Computed values

Na<sub>2</sub>LiSbSe<sub>4</sub> (I-4) was studied in PET-OMat-S (machine-learned potential), where its lowest zone-center optical phonon frequency (negative if imaginary) equals 40.70 cm⁻¹.
Fr<sub>2</sub>Mn<sub>2</sub>BrCl<sub>5</sub> (Amm2) (+2.4% [100] uniaxial strain, lateral dimensions fixed) was studied in hybrid DFT (HSE06) (remark: not the ground state), where its magnetization M equals 1.00 Bohr magnetons per atom.
Within DFT (PBEsol), ZnCdSSe (Cm) (under an applied pressure of 1 GPa) is found to have a volume of 23.1 A^3/atom.
MgZn<sub>5</sub>CdO<sub>7</sub> (Cm) was studied in AM05 (remark: doubtful: it includes the strain energy of another functional's geometry), where its ΔE<sub>mix</sub> vs. Imm2 MgZn<sub>6</sub>O<sub>7</sub> and Imm2 MgCd<sub>6</sub>O<sub>7</sub> equals 7.753 meV atom⁻¹.
Nb3Zn (Pm-3m) (on the lattice of Zr3Zn) was studied in DFT (r2SCAN), where its mean nearest-neighbour distance equals 3.071 Å and its ⟨d<sub>NN</sub>⟩ (Nb site, 12-fold coordination) equals 3.071 Å.
Y<sub>4</sub>AgGa (P4/mmm) was studied in rSCAN, where its DOS near E<sub>F</sub> (about ±0.2 eV) equals 1.200 states/eV per atom.
TiVW (P3m1) was studied in RPA@r2SCAN, where its E<sub>f</sub> equals 0.00 eV atom⁻¹.
Within hybrid DFT (HSE06), AuAsTe4 (C2/m) (+0.75% uniaxial strain along [100]) is found to have a volume of 26.5 A^3/atom.